{"formula": "MgAl₂O₄ spinel", "case": "point defect Ta_Al", "xc": "r2SCAN", "net atomic charge of Ta from Bader analysis, defect charge state +2 [e]": 3.04, "net atomic charge of Ta from Bader analysis, defect charge state +1 [e]": 2.56, "net atomic charge of Ta from Bader analysis, defect charge state 0 [e]": 2.03, "net atomic charge of Ta from Bader analysis, defect charge state -1 [e]": 1.47}
{"formula": "ordered Hf₀.₅Zr₀.₅O₂", "sg": "P2₁, no. 4", "case": "point defect Ta_Hf, an ordered alloy", "xc": "r2SCAN", "net atomic charge of Ta from Bader analysis, defect charge state -5 [e]": 1.28}